Simulation summary

With WC, we obtain for tin-site silver (site 1 of 2) in BaSrSn2Se4 (P2/m, No. 10) (1 in 8) (remark: doubtful) a total spin moment per cell of 0.405 μB and a maximum spin magnetic moment on a single atom of 0.035 μB. Calculations on oxygen-site chlorine (2-fold site) in SrV3O7 (Pmmn, No. 59) (1 in 28) with N12 yield a total spin moment per cell of 13 μB and a maximum spin magnetic moment on a single atom of 1.785 μB. Calculations on silver-site cobalt in ScAgSn2Se4 (P2/m, No. 10) (1 in 4) with r2SCAN yield a total spin moment per cell of 2 μB and a maximum spin magnetic moment on a single atom of 1.913 μB. Calculations on V substituting for Cd in Cd2HgTe3 (C2) (5.56% V) with HSE06 yield a total spin moment per cell of 3 μB and a maximum spin magnetic moment on a single atom of 2.617 μB. Calculations on titanium-site niobium in ilmenite-type nickel titanate (1 in 8) with r²SCAN+rVV10 (remark: not the ground state) yield a total spin moment per cell of 15 μB and a maximum spin magnetic moment on a single atom of 1.635 μB. With PBEsol, we obtain for a neutral yttrium vacancy defect in K2YScTe4 (P2/m, No. 10) (32-atom cell) (remark: doubtful) a total spin moment per cell of 0.331 μB and a maximum spin magnetic moment on a single atom of 0.034 μB. With r2SCAN, we obtain for Ni substituting for Si (site 2 of 2) in 4H-SiC (P63mc) (1 in 16) (remark: doubtful: the moment doesn't fit the electron count, so bands are partly filled on this k-mesh) a total spin moment per cell of 1.624 μB and a maximum spin magnetic moment on a single atom of 0.914 μB. With r²SCAN+rVV10, we obtain for manganese-site zinc in Cs2MnF5 (P4/mmm, No. 123) (1 in 4) (remark: not the ground state) a total spin moment per cell of 11 μB and a maximum spin magnetic moment on a single atom of 3.278 μB. Calculations on the neutral copper interstitial in BaAlGeF (P4/nmm, No. 129) (32-atom cell) with PBEsol (remark: doubtful) yield a total spin moment per cell of 0.286 μB and a maximum spin magnetic moment on a single atom of 0.024 μB. With HSE06+D3(BJ), we obtain for cadmium-site thallium (site 1 of 5) in ordered CdS0.2Te0.8 (Cm, No. 8) (1 in 15) (remark: doubtful) a total spin moment per cell of 0.500 μB and a maximum spin magnetic moment on a single atom of 0.112 μB. Calculations on nitrogen-site carbon in Fe7InN2 (Fm-3m, No. 225) (1 in 8) with HSE06 yield a total spin moment per cell of 75.58 μB and a maximum spin magnetic moment on a single atom of 3.195 μB. Calculations on a neutral calcium antisite on the copper site in A-site-ordered perovskite CaCu3Mn4O12 (40-atom cell) with r²SCAN+rVV10 (remark: doubtful: the cells may be in different spin or electronic states, so their differences needn't come from the stated change) yield a total spin moment per cell of 27 μB and a maximum spin magnetic moment on a single atom of 2.602 μB.